Relaxed structures from a DFT study of the reaction OH* + tBuOH → OtBu* + H2O (surface group's replacement) on hydroxylated β-Ga2O3(010), with 5.8 terminal OH and 5.8 bridging OH per nm²

They can include metastable forms and reference structures, such as a clean host or a free molecule. Learned potentials proposed many of the starting structures, and made any amorphous part.

A slab (C4Ga48H42O89), relaxed in r2SCAN+rVV10 with the first 64 atoms held:
183
Lattice="11.595 0 0 -2.9132 11.8541 0 0 0 27.5" pbc="T T F"
H 0.086 2.013 6
H 5.876 2.017 6.003
H 3.481 5.823 6.08
H 9.279 5.826 6.08
H 0.776 6.104 6.14
H 6.575 6.106 6.142
H 3.143 9.469 6.338
H 8.938 9.467 6.337
O 2.661 6.245 6.365
O 8.458 6.245 6.366
O -0.102 5.953 6.536
O 5.697 5.956 6.537
O 2.764 10.25 6.752
O 8.56 10.249 6.751
O -0.211 1.915 6.909
O 5.583 1.913 6.912
H -0.789 7.461 7.334
H 5.008 7.463 7.335
H 4.661 0.448 7.402
H 10.461 0.448 7.402
H -1.98 11.414 7.382
H 3.818 11.414 7.382
H 4.384 3.201 7.571
H 10.173 3.206 7.567
Ga 0.117 4.928 8.009
Ga 5.914 4.929 8.009
Ga 2.827 6.977 7.999
Ga 8.624 6.977 8
O 1.466 0.061 8.066
O 7.263 0.061 8.067
O -1.32 7.886 8.054
O 4.477 7.888 8.054
O 1.3 11.826 8.139
O 7.098 11.827 8.137
O 1.547 3.789 8.156
O 7.344 3.789 8.156
O 4.306 3.982 8.152
O 10.102 3.982 8.155
O 1.374 8.075 8.207
O 7.172 8.075 8.207
Ga 1.709 9.922 8.244
Ga 7.506 9.922 8.243
Ga 1.116 1.959 8.26
Ga 6.912 1.959 8.261
Ga 2.921 4.041 9.534
Ga 8.717 4.042 9.535
Ga 4.236 1.048 9.645
Ga 10.034 1.049 9.644
O 2.686 2.036 9.598
O 8.483 2.036 9.598
O 0.06 5.902 9.586
O 5.857 5.903 9.587
O 2.857 5.961 9.554
O 8.654 5.961 9.555
Ga -0.029 7.827 9.558
Ga 5.768 7.827 9.558
O 0.17 9.835 9.603
O 5.967 9.835 9.604
Ga -1.381 10.825 9.586
Ga 4.416 10.825 9.586
O 2.834 9.941 9.747
O 8.632 9.941 9.747
O 0.026 1.931 9.768
O 5.823 1.93 9.769
O 4.151 3.983 11.047
O -1.291 7.881 11.038
O 4.506 7.876 11.042
O 1.54 3.85 11.134
O 7.34 3.852 11.14
O 9.941 3.982 11.064
Ga -0.041 4.839 11.073
Ga 5.765 4.843 11.078
Ga 2.897 7.002 11.069
Ga 8.698 7.002 11.071
O 1.329 8.011 11.134
O 7.127 8.009 11.14
O 10.074 0.045 11.186
O 4.277 0.05 11.187
Ga 1.326 1.872 11.221
Ga 7.128 1.88 11.218
Ga 1.547 9.993 11.207
Ga 7.348 9.988 11.212
O -1.406 11.815 11.155
O 4.397 11.821 11.151
Ga 2.982 4.046 12.56
Ga 8.788 4.052 12.604
O 0.035 5.894 12.58
O 5.844 5.895 12.591
O 2.808 5.962 12.588
O 8.613 5.971 12.594
Ga -0.121 7.816 12.561
Ga 5.672 7.809 12.567
O 0.096 9.809 12.634
O 5.893 9.789 12.646
Ga 4.351 1.072 12.725
Ga 10.152 1.065 12.725
O 0.169 1.931 12.745
O 5.966 1.935 12.75
O 2.772 2.062 12.654
O 8.574 2.06 12.654
O 2.715 9.936 12.732
O 8.507 9.923 12.742
Ga -1.481 10.805 12.705
Ga 4.327 10.805 12.693
O 4.274 4.003 14.002
O 4.392 7.845 14.025
O -1.408 7.888 14.012
O 10.035 4.018 14.075
Ga 0.039 4.876 14.102
Ga 5.866 4.875 14.115
Ga 2.795 6.977 14.12
Ga 8.616 6.977 14.128
O 1.246 7.967 14.133
O 4.286 0.034 14.245
O 10.08 0.012 14.232
Ga 7.236 1.903 14.23
O 1.613 3.902 14.19
O 7.428 3.912 14.187
O 7.039 7.939 14.186
Ga 7.243 9.948 14.231
Ga 1.445 9.962 14.207
O 4.379 11.824 14.233
Ga 1.42 1.89 14.259
O -1.427 11.822 14.253
Ga 3.165 4.012 15.515
Ga 5.503 7.84 15.537
Ga -0.284 7.867 15.519
O 8.605 2.119 15.608
O 2.828 2.152 15.609
O 2.826 5.926 15.649
O 0.123 5.993 15.581
O 0.064 9.711 15.584
O 5.838 9.703 15.599
O 0.066 1.921 15.672
O 5.887 1.975 15.723
Ga 8.928 3.996 15.659
O 5.876 5.906 15.68
O 8.695 5.957 15.675
O 2.751 9.87 15.726
O 8.545 9.898 15.744
Ga 4.252 1.025 15.808
Ga 10.038 1.006 15.79
Ga -1.394 10.803 15.799
Ga 4.39 10.805 15.774
H -0.082 2.764 16.161
H 5.229 5.434 16.3
H -0.308 5.479 16.307
H 9.223 6.476 16.35
H 3.337 6.402 16.357
H 2.2 10.271 16.436
H 6.462 1.698 16.461
H 8.01 10.305 16.466
O 10.493 4.031 16.773
O 4.297 4.274 16.963
H 7.045 4.973 16.984
O -1.306 7.555 17.043
O 4.467 7.55 17.045
H 4.887 3.522 17.079
O 7.498 4.149 17.249
O 4.454 0.011 17.297
O 4.382 11.751 17.326
O 7.279 11.837 17.277
H 4.048 8.342 17.394
O -1.201 11.517 17.44
H -1.676 8.343 17.452
H 0.948 0.19 17.699
H 10.346 4.014 17.721
H 0.651 11.707 17.667
H 3.494 11.713 17.716
H 6.405 11.701 17.674
H 9.393 5.478 18.646
H 7.826 1.987 18.652
H 9.388 2.784 18.685
C 7.66 4.138 18.717
H 7.848 6.282 18.891
H 5.681 4.996 18.989
C 8.367 2.841 19.064
H 5.729 3.229 19.095
C 8.424 5.386 19.138
C 6.27 4.146 19.336
H 8.409 2.735 20.148
H 8.585 5.38 20.217
H 6.359 4.207 20.422

A slab (C4Ga48H42O89), relaxed in r2SCAN+rVV10 with the first 64 atoms held:
183
Lattice="11.595 0 0 -2.9132 11.8541 0 0 0 27.5" pbc="T T F"
H 0.086 2.013 6
H 5.876 2.017 6.003
H 3.481 5.823 6.08
H 9.279 5.826 6.08
H 0.776 6.104 6.14
H 6.575 6.106 6.142
H 3.143 9.469 6.338
H 8.938 9.467 6.337
O 2.661 6.245 6.365
O 8.458 6.245 6.366
O -0.102 5.953 6.536
O 5.697 5.956 6.537
O 2.764 10.25 6.752
O 8.56 10.249 6.751
O -0.211 1.915 6.909
O 5.583 1.913 6.912
H -0.789 7.461 7.334
H 5.008 7.463 7.335
H 4.661 0.448 7.402
H 10.461 0.448 7.402
H -1.98 11.414 7.382
H 3.818 11.414 7.382
H 4.384 3.201 7.571
H 10.173 3.206 7.567
Ga 0.117 4.928 8.009
Ga 5.914 4.929 8.009
Ga 2.827 6.977 7.999
Ga 8.624 6.977 8
O 1.466 0.061 8.066
O 7.263 0.061 8.067
O -1.32 7.886 8.054
O 4.477 7.888 8.054
O 1.3 11.826 8.139
O 7.098 11.827 8.137
O 1.547 3.789 8.156
O 7.344 3.789 8.156
O 4.306 3.982 8.152
O 10.102 3.982 8.155
O 1.374 8.075 8.207
O 7.172 8.075 8.207
Ga 1.709 9.922 8.244
Ga 7.506 9.922 8.243
Ga 1.116 1.959 8.26
Ga 6.912 1.959 8.261
Ga 2.921 4.041 9.534
Ga 8.717 4.042 9.535
Ga 4.236 1.048 9.645
Ga 10.034 1.049 9.644
O 2.686 2.036 9.598
O 8.483 2.036 9.598
O 0.06 5.902 9.586
O 5.857 5.903 9.587
O 2.857 5.961 9.554
O 8.654 5.961 9.555
Ga -0.029 7.827 9.558
Ga 5.768 7.827 9.558
O 0.17 9.835 9.603
O 5.967 9.835 9.604
Ga -1.381 10.825 9.586
Ga 4.416 10.825 9.586
O 2.834 9.941 9.747
O 8.632 9.941 9.747
O 0.026 1.931 9.768
O 5.823 1.93 9.769
O 4.151 3.976 11.045
O 9.948 3.98 11.048
O -1.293 7.881 11.037
O 1.541 3.846 11.128
O 7.339 3.851 11.132
Ga -0.034 4.836 11.065
Ga 5.761 4.841 11.071
Ga 2.906 7.004 11.072
Ga 8.691 7.008 11.07
O 4.511 7.88 11.052
O 1.335 8.015 11.14
O 7.126 8.014 11.145
O 4.278 0.047 11.188
O 10.069 0.046 11.187
Ga 1.328 1.865 11.217
Ga 7.126 1.87 11.219
Ga 1.553 9.992 11.215
Ga 7.345 9.988 11.215
O -1.402 11.81 11.158
O 4.393 11.814 11.159
O 2.771 2.054 12.65
Ga 2.98 4.04 12.555
Ga 8.777 4.05 12.557
O 0.058 5.903 12.564
O 5.847 5.899 12.573
O 2.823 5.959 12.588
O 8.615 5.966 12.592
Ga -0.119 7.817 12.553
Ga 5.666 7.818 12.603
O 0.094 9.797 12.649
Ga 4.353 1.07 12.726
Ga 10.142 1.061 12.73
O 0.162 1.921 12.733
O 5.966 1.937 12.738
O 8.57 2.069 12.661
O 5.889 9.803 12.651
Ga -1.481 10.805 12.712
Ga 4.322 10.815 12.717
O 2.711 9.939 12.753
O 8.501 9.936 12.75
O 4.284 3.984 13.996
O 10.077 4.03 14.003
O -1.396 7.833 14.011
O 1.624 3.891 14.145
Ga 0.084 4.89 14.079
Ga 5.855 4.9 14.095
Ga 2.838 6.953 14.137
Ga 8.599 6.975 14.128
O 4.425 7.831 14.069
O 4.264 0.038 14.247
Ga 1.397 1.891 14.244
O 7.425 3.928 14.183
O 1.273 7.949 14.176
O 7.042 7.939 14.186
Ga 1.447 9.965 14.233
Ga 7.219 9.953 14.234
O 10.057 0.032 14.253
Ga 7.2 1.908 14.254
O -1.44 11.826 14.26
O 4.347 11.845 14.258
Ga 3.186 3.983 15.501
Ga 8.99 4 15.508
Ga -0.258 7.85 15.503
O 0.009 1.974 15.629
O 5.809 1.972 15.643
O 2.758 2.157 15.632
O 8.571 2.171 15.629
O 2.815 5.844 15.645
O 0.104 5.939 15.605
O 5.83 5.906 15.647
O 0.04 9.704 15.575
O 5.814 9.73 15.573
O 8.646 5.924 15.711
Ga 5.532 7.861 15.678
O 8.549 9.875 15.715
Ga 4.197 1.034 15.806
Ga 9.999 1.025 15.815
O 2.721 9.94 15.783
Ga -1.411 10.804 15.804
Ga 4.39 10.837 15.815
H 5.747 2.749 16.228
H -0.049 2.758 16.204
H 5.354 5.384 16.342
H -0.338 5.464 16.345
H 3.322 6.419 16.321
H 9.308 6.406 16.311
H 8.008 10.188 16.469
H 2.181 10.406 16.474
H 3.468 8.377 16.774
O 4.487 4.019 16.889
O 10.294 4.061 16.877
H 7.481 6.921 16.949
O 4.089 7.642 16.879
O -1.324 7.516 16.989
O 7.004 7.723 17.231
O 4.403 0.007 17.279
O 10.211 0.053 17.32
H -1.828 8.283 17.279
O 4.546 11.615 17.431
O -1.277 11.512 17.452
H 0.811 0.085 17.716
H 6.631 0.172 17.707
H 0.611 11.701 17.669
H 6.408 11.779 17.697
H 4.162 3.946 17.79
H 9.998 3.891 17.775
H 5.071 6.407 18.586
H 5.06 8.929 18.616
H 6.61 5.515 18.709
C 6.813 7.67 18.696
H 6.594 9.808 18.748
C 6.057 6.397 19.047
H 8.806 6.846 18.99
H 8.715 8.613 19.121
C 6.047 8.922 19.071
C 8.192 7.678 19.337
H 5.94 6.323 20.13
H 5.936 8.963 20.156
H 8.088 7.6 20.42

A slab (C4Ga48H42O89), relaxed in r2SCAN+rVV10 with the first 64 atoms held:
183
Lattice="11.595 0 0 -2.9132 11.8541 0 0 0 27.5" pbc="T T F"
H 0.086 2.013 6
H 5.876 2.017 6.003
H 3.481 5.823 6.08
H 9.279 5.826 6.08
H 0.776 6.104 6.14
H 6.575 6.106 6.142
H 3.143 9.469 6.338
H 8.938 9.467 6.337
O 2.661 6.245 6.365
O 8.458 6.245 6.366
O -0.102 5.953 6.536
O 5.697 5.956 6.537
O 2.764 10.25 6.752
O 8.56 10.249 6.75
O -0.211 1.915 6.909
O 5.583 1.913 6.912
H -0.789 7.461 7.334
H 5.008 7.463 7.335
H 4.661 0.448 7.402
H 10.461 0.448 7.402
H -1.98 11.414 7.382
H 3.818 11.414 7.382
H 4.384 3.201 7.571
H 10.173 3.206 7.567
Ga 0.117 4.928 8.009
Ga 5.914 4.929 8.009
Ga 2.827 6.977 7.999
Ga 8.624 6.977 8
O 1.466 0.061 8.066
O 7.263 0.061 8.067
O -1.32 7.886 8.054
O 4.477 7.888 8.054
O 1.3 11.826 8.139
O 7.098 11.827 8.137
O 1.547 3.789 8.156
O 7.344 3.789 8.156
O 4.306 3.982 8.152
O 10.102 3.982 8.155
O 1.374 8.075 8.207
O 7.172 8.075 8.207
Ga 1.709 9.922 8.244
Ga 7.506 9.922 8.243
Ga 1.116 1.959 8.26
Ga 6.912 1.959 8.261
Ga 2.921 4.041 9.534
Ga 8.717 4.042 9.535
Ga 4.236 1.048 9.645
Ga 10.034 1.049 9.644
O 2.686 2.036 9.598
O 8.483 2.036 9.598
O 0.06 5.902 9.586
O 5.857 5.903 9.587
O 2.857 5.961 9.554
O 8.654 5.961 9.555
Ga -0.029 7.827 9.558
Ga 5.768 7.827 9.558
O 0.17 9.835 9.603
O 5.967 9.835 9.604
Ga -1.381 10.825 9.586
Ga 4.416 10.825 9.586
O 2.834 9.941 9.747
O 8.632 9.941 9.747
O 0.026 1.931 9.768
O 5.823 1.93 9.769
O 4.149 3.979 11.045
O 9.947 3.98 11.049
O -1.294 7.879 11.041
O 4.505 7.882 11.04
O 1.541 3.848 11.132
O 7.338 3.848 11.136
Ga -0.035 4.839 11.069
Ga 5.76 4.838 11.07
Ga 2.898 7.003 11.073
Ga 8.693 7.001 11.075
O 1.33 8.014 11.141
O 7.128 8.015 11.138
O 4.277 0.045 11.187
O 10.072 0.049 11.189
Ga 1.33 1.869 11.218
Ga 7.128 1.87 11.222
Ga 1.55 9.99 11.213
Ga 7.347 9.993 11.21
O -1.4 11.813 11.156
O 4.395 11.814 11.157
Ga 2.983 4.043 12.561
Ga 8.783 4.042 12.565
O 0.049 5.903 12.57
O 5.85 5.904 12.568
O 2.815 5.962 12.592
O 8.615 5.961 12.598
Ga -0.128 7.817 12.565
Ga 5.671 7.818 12.566
O 5.888 9.802 12.648
Ga 4.355 1.064 12.728
Ga 10.15 1.063 12.734
O 0.174 1.919 12.741
O 5.972 1.919 12.747
O 2.777 2.055 12.652
O 8.574 2.061 12.662
O 0.091 9.796 12.652
O 2.709 9.938 12.749
O 8.506 9.941 12.742
Ga -1.477 10.812 12.709
Ga 4.319 10.814 12.711
O 4.3 4.006 13.981
O 10.091 4.008 14.004
O -1.408 7.848 14.027
O 4.383 7.848 14.021
Ga 0.088 4.886 14.086
Ga 5.882 4.9 14.092
Ga 2.806 6.947 14.144
Ga 8.599 6.961 14.142
O 4.267 0.02 14.246
O 1.645 3.911 14.159
O 7.434 3.907 14.18
O 1.255 7.944 14.173
O 7.042 7.945 14.155
Ga 1.447 9.95 14.232
Ga 7.236 9.954 14.223
O 10.066 0.029 14.256
Ga 1.417 1.901 14.25
Ga 7.206 1.898 14.267
O -1.435 11.824 14.263
O 4.361 11.829 14.262
Ga 3.246 3.989 15.521
Ga 9.011 3.993 15.52
Ga -0.286 7.843 15.534
Ga 5.495 7.849 15.535
O 0.033 1.977 15.636
O 2.795 2.161 15.607
O 8.591 2.159 15.636
O 0.116 5.946 15.609
O 5.913 5.964 15.609
O 0.054 9.697 15.597
O 5.841 9.694 15.59
O 5.838 1.943 15.681
O 2.87 5.876 15.68
O 8.663 5.89 15.68
O 8.534 9.86 15.722
Ga 4.217 1.018 15.796
Ga 10.025 1.027 15.821
O 2.749 9.914 15.755
Ga -1.417 10.777 15.79
Ga 4.408 10.814 15.809
H 5.668 2.802 16.144
H -0.023 2.753 16.226
H -0.334 5.459 16.339
H 5.486 5.456 16.345
H 3.396 6.379 16.369
H 9.195 6.393 16.364
H 8.007 10.271 16.446
H 2.216 10.268 16.496
O 4.613 4.042 16.8
O 10.334 4.041 16.872
O -1.331 7.516 17.032
O 4.436 7.527 17.022
O 10.283 0.001 17.288
O 4.301 0.098 17.357
H 4.052 8.306 17.434
O -1.312 11.479 17.447
O 4.62 11.563 17.43
H -1.698 8.296 17.456
H 6.853 0.357 17.639
H 0.477 11.695 17.606
H 4.43 3.6 17.662
H 6.493 11.687 17.678
H -2.171 11.827 17.726
H 10.036 4.022 17.784
H 1.688 2.21 17.977
H 1.987 3.949 18.22
H 4.168 1.598 18.54
C 1.794 2.996 18.726
O 4.162 2.486 18.948
H 0.849 3.095 19.267
C 2.932 2.667 19.691
H 2.449 0.559 19.769
H 3.486 4.718 20.059
C 2.633 1.387 20.459
C 3.2 3.831 20.63
H 3.474 1.13 21.104
H 1.743 1.509 21.079
H 2.306 4.068 21.209
H 4.011 3.586 21.316

A slab (C4Ga48H42O89), relaxed in r2SCAN+rVV10 with the first 64 atoms held:
183
Lattice="11.595 0 0 -2.9132 11.8541 0 0 0 27.5" pbc="T T F"
H 0.086 2.013 6
H 5.876 2.017 6.003
H 3.481 5.823 6.08
H 9.279 5.826 6.08
H 0.776 6.104 6.14
H 6.575 6.106 6.142
H 3.143 9.469 6.338
H 8.938 9.467 6.337
O 2.661 6.245 6.366
O 8.458 6.245 6.366
O -0.102 5.953 6.536
O 5.697 5.956 6.538
O 2.764 10.25 6.752
O 8.56 10.249 6.75
O -0.211 1.915 6.909
O 5.583 1.913 6.912
H -0.789 7.461 7.334
H 5.008 7.463 7.335
H 4.661 0.448 7.402
H 10.461 0.448 7.402
H -1.98 11.414 7.382
H 3.818 11.414 7.382
H 4.384 3.201 7.571
H 10.173 3.206 7.567
Ga 0.117 4.928 8.009
Ga 5.914 4.929 8.009
Ga 2.827 6.977 7.999
Ga 8.624 6.977 8
O 1.466 0.061 8.066
O 7.262 0.062 8.067
O -1.32 7.886 8.054
O 4.476 7.888 8.054
O 1.3 11.826 8.138
O 7.098 11.827 8.137
O 1.547 3.789 8.156
O 7.344 3.789 8.156
O 4.306 3.982 8.152
O 10.102 3.982 8.155
O 1.374 8.075 8.206
O 7.172 8.075 8.206
Ga 1.709 9.922 8.244
Ga 7.506 9.922 8.244
Ga 1.116 1.959 8.26
Ga 6.912 1.959 8.261
Ga 2.921 4.041 9.534
Ga 8.717 4.042 9.535
Ga 4.236 1.048 9.644
Ga 10.034 1.049 9.644
O 2.686 2.036 9.598
O 8.483 2.036 9.598
O 0.06 5.902 9.586
O 5.857 5.903 9.587
O 2.857 5.961 9.554
O 8.654 5.961 9.554
Ga -0.03 7.827 9.558
Ga 5.768 7.827 9.558
O 0.17 9.834 9.603
O 5.967 9.835 9.604
Ga -1.381 10.825 9.586
Ga 4.416 10.825 9.586
O 2.834 9.941 9.747
O 8.632 9.941 9.747
O 0.026 1.931 9.768
O 5.823 1.93 9.769
O -1.292 7.887 11.037
O 4.506 7.875 11.043
O 7.341 3.849 11.137
O 1.538 3.851 11.133
O 4.149 3.983 11.05
O 9.942 3.979 11.06
Ga -0.042 4.84 11.073
Ga 5.766 4.839 11.074
Ga 2.894 7.007 11.064
Ga 8.7 7.004 11.068
O 1.329 8.018 11.134
O 7.126 8.006 11.139
O 10.074 0.042 11.185
O 4.275 0.055 11.192
Ga 1.328 1.871 11.22
Ga 7.128 1.874 11.219
Ga 1.548 9.998 11.21
Ga 7.344 9.986 11.212
O -1.407 11.816 11.155
O 4.399 11.815 11.155
Ga 8.785 4.047 12.596
Ga 2.973 4.051 12.558
O 0.032 5.903 12.575
O 5.843 5.885 12.591
O 2.802 5.968 12.582
O 8.616 5.967 12.585
Ga -0.122 7.826 12.562
Ga 5.674 7.802 12.566
O 0.095 9.818 12.639
O 5.892 9.783 12.648
Ga 4.352 1.075 12.734
Ga 10.153 1.06 12.726
O 0.167 1.928 12.741
O 5.971 1.932 12.747
O 2.771 2.068 12.655
O 8.575 2.053 12.655
O 2.71 9.943 12.74
O 8.505 9.918 12.742
Ga -1.486 10.806 12.704
Ga 4.328 10.804 12.704
O 4.251 4.026 14.019
O 4.395 7.833 14.026
O -1.415 7.887 14.009
O 10.044 4.016 14.059
Ga 5.867 4.849 14.103
Ga 0.035 4.894 14.1
Ga 2.784 6.991 14.107
Ga 8.618 6.963 14.121
O 1.235 7.976 14.131
O 10.075 0.004 14.231
Ga 7.244 1.887 14.238
O 1.601 3.914 14.184
O 7.441 3.913 14.176
O 7.04 7.921 14.186
Ga 7.247 9.941 14.232
Ga 1.44 9.983 14.219
O 4.29 0.06 14.27
Ga 1.406 1.888 14.257
O -1.431 11.822 14.25
O 4.374 11.814 14.254
Ga 3.129 4.015 15.509
Ga 5.513 7.829 15.53
Ga -0.299 7.875 15.52
O 5.841 2.051 15.61
O 8.608 2.117 15.611
O 2.79 2.161 15.609
Ga 8.949 3.986 15.64
O 2.812 5.949 15.644
O 0.112 5.999 15.589
O 0.058 9.715 15.591
O 5.847 9.684 15.589
O 0.05 1.919 15.663
O 5.867 5.873 15.681
O 8.689 5.939 15.667
O 2.748 9.865 15.718
O 8.551 9.902 15.75
Ga 10.03 0.991 15.796
Ga 4.248 1.08 15.827
Ga -1.392 10.818 15.805
Ga 4.396 10.787 15.794
H -0.103 2.764 16.148
H 5.214 5.441 16.297
H -0.326 5.48 16.309
H 3.338 6.439 16.331
H 9.216 6.462 16.343
H 6.186 2.487 16.401
H 2.216 10.263 16.442
H 8.013 10.315 16.468
O 10.496 4.03 16.766
H 7.024 4.953 16.918
O 4.25 4.165 17.002
O 4.486 7.523 17.05
O -1.345 7.56 17.032
O 7.484 4.148 17.223
O 4.49 0.059 17.3
O 7.283 11.832 17.286
H -1.769 8.348 17.384
H 4.119 8.325 17.435
O -1.193 11.546 17.439
O 4.471 11.515 17.441
H 0.946 0.205 17.697
H 10.314 3.969 17.706
H 0.697 11.743 17.684
H 6.403 11.673 17.666
H 3.578 11.765 17.723
H 3.781 4.487 17.777
H 7.036 1.9 18.522
H 5.529 2.851 18.505
C 7.336 4.021 18.692
H 5.683 5.423 18.697
C 6.522 2.765 18.947
H 9.217 2.987 18.956
H 7.267 6.163 18.98
H 9.318 4.779 19.135
C 6.649 5.284 19.183
C 8.713 3.887 19.319
H 6.411 2.598 20.02
H 6.487 5.224 20.26
H 8.605 3.78 20.399

A slab (Ga48H32O88), relaxed in r2SCAN+rVV10 with the first 64 atoms held:
168
Lattice="11.595 0 0 -2.9132 11.8541 0 0 0 27.5" pbc="T T F"
H 0.086 2.013 6
H 5.876 2.017 6.003
H 3.481 5.823 6.08
H 9.279 5.826 6.08
H 0.776 6.104 6.14
H 6.575 6.106 6.142
H 3.143 9.469 6.338
H 8.938 9.467 6.337
O 2.661 6.245 6.366
O 8.458 6.245 6.366
O -0.102 5.953 6.536
O 5.697 5.956 6.538
O 2.764 10.25 6.752
O 8.56 10.249 6.75
O -0.211 1.915 6.909
O 5.583 1.913 6.912
H -0.789 7.461 7.334
H 5.008 7.463 7.335
H 4.661 0.448 7.402
H 10.461 0.448 7.402
H -1.98 11.414 7.382
H 3.818 11.414 7.382
H 4.384 3.201 7.571
H 10.173 3.206 7.567
Ga 0.117 4.928 8.009
Ga 5.914 4.929 8.009
Ga 2.827 6.977 7.999
Ga 8.624 6.977 8
O 1.466 0.061 8.066
O 7.262 0.062 8.067
O -1.32 7.886 8.054
O 4.476 7.888 8.054
O 1.3 11.826 8.138
O 7.098 11.827 8.137
O 1.547 3.789 8.156
O 7.344 3.789 8.156
O 4.306 3.982 8.152
O 10.102 3.982 8.155
O 1.374 8.075 8.206
O 7.172 8.075 8.206
Ga 1.709 9.922 8.244
Ga 7.506 9.922 8.244
Ga 1.116 1.959 8.26
Ga 6.912 1.959 8.261
Ga 2.921 4.041 9.534
Ga 8.717 4.042 9.535
Ga 4.236 1.048 9.644
Ga 10.034 1.049 9.644
O 2.686 2.036 9.598
O 8.483 2.036 9.598
O 0.06 5.902 9.586
O 5.857 5.903 9.587
O 2.857 5.961 9.554
O 8.654 5.961 9.554
Ga -0.03 7.827 9.558
Ga 5.768 7.827 9.558
O 0.17 9.834 9.603
O 5.967 9.835 9.604
Ga -1.381 10.825 9.586
Ga 4.416 10.825 9.586
O 2.834 9.941 9.747
O 8.632 9.941 9.747
O 0.026 1.931 9.768
O 5.823 1.93 9.769
O 9.952 3.982 11.049
O -1.289 7.882 11.038
O 4.508 7.883 11.041
O 1.542 3.849 11.136
O 7.341 3.85 11.134
O 4.153 3.986 11.052
Ga -0.032 4.847 11.084
Ga 5.766 4.849 11.086
Ga 2.902 7.005 11.067
Ga 8.695 7.012 11.057
O 1.331 8.011 11.137
O 7.126 8.015 11.14
O 4.275 0.047 11.186
O 10.07 0.051 11.192
Ga 1.324 1.873 11.219
Ga 7.128 1.875 11.215
Ga 1.544 9.991 11.208
Ga 7.343 9.994 11.213
O -1.403 11.817 11.154
O 4.391 11.819 11.15
Ga 8.792 4.046 12.567
Ga 2.989 4.053 12.571
O 0.051 5.894 12.6
O 5.843 5.901 12.599
O 2.82 5.969 12.586
O 8.611 5.963 12.566
Ga -0.12 7.81 12.56
Ga 5.667 7.82 12.573
O 0.091 9.8 12.645
O 5.889 9.805 12.65
Ga 10.152 1.05 12.748
Ga 4.353 1.068 12.722
O 5.968 1.929 12.745
O 2.776 2.063 12.651
O 8.581 2.057 12.651
O 2.704 9.936 12.74
O 8.492 9.949 12.74
Ga -1.485 10.804 12.703
Ga 4.317 10.805 12.694
O 0.167 1.923 12.752
O 4.284 3.994 14.017
O 10.083 4.01 14.022
O -1.421 7.852 13.997
O 4.369 7.879 14.013
Ga 0.073 4.897 14.145
Ga 5.866 4.888 14.133
Ga 2.792 6.978 14.12
Ga 8.578 6.981 14.083
O 4.296 0.038 14.246
Ga 1.437 1.903 14.232
Ga 7.236 1.903 14.226
O 1.635 3.918 14.174
O 7.428 3.907 14.159
O 1.227 7.952 14.16
O 7.019 7.958 14.171
Ga 1.443 9.961 14.222
O -1.4 11.827 14.241
O 4.397 11.827 14.23
O 10.103 0.034 14.293
Ga 7.23 9.963 14.253
Ga 3.185 4.02 15.542
Ga 8.968 4.012 15.532
Ga -0.332 7.868 15.51
Ga 5.455 7.852 15.546
O 2.831 2.16 15.61
O 8.626 2.159 15.592
O 2.796 5.92 15.641
O 8.575 5.912 15.597
O 0.075 9.709 15.61
O 5.836 9.706 15.62
O 8.627 9.851 15.618
O 0.128 1.995 15.719
O 5.922 1.962 15.74
O 0.026 5.972 15.678
O 5.835 5.953 15.65
O 2.752 9.902 15.743
Ga 4.271 1.05 15.795
Ga 10.079 1.058 15.842
Ga -1.383 10.817 15.793
Ga 4.4 10.823 15.782
H 8.668 9.097 16.233
H 9.024 6.397 16.329
H -0.503 5.473 16.365
H 5.33 5.467 16.362
H 3.298 6.408 16.355
H 2.19 10.304 16.443
H 6.485 1.582 16.452
H 0.678 1.676 16.462
O -1.642 7.821 16.87
O 4.26 4.305 17.019
O 10.01 4.344 17.029
O 4.368 7.573 17.015
O 4.388 0.02 17.286
O 7.292 0.005 17.276
O -1.421 11.807 17.305
H 4.681 3.521 17.38
H 3.945 8.363 17.358
O 10.235 0.324 17.471
H 10.357 3.568 17.477
H -2.304 11.734 17.708
H 0.597 11.787 17.69
H 9.361 0.102 17.82
H -1.34 7.796 17.781
H 3.547 11.74 17.757
